Simulation summary

[optB88-vdW//rev-vdW-DF2] an adlayer of Me-amd on Al/Cu-terminated θ-CuAl2(101), 1.41 nm² cell, Me-amd: N,N'-dimethylacetamidinate (remark: not checked against measurements; the surface itself rearranges; may be far too high, as forms that rebuild the surface were set aside): E_f/adsorbate (mean) at 5.0 per nm², gas references CH4, NH3 and H2 = 4.09 eV
[optB88-vdW//rev-vdW-DF2] an adlayer of Al(CH3) on Al-terminated D023-ZrAl3(110), 1.47 nm² cell (remark: not checked against measurements; lies above a mixture of thinner and denser layers in rev-vdW-DF2): average formation energy per adsorbate with respect to solid Al, CH4 gas and H2 gas, 2.7 adsorbates/nm² = 0.10 eV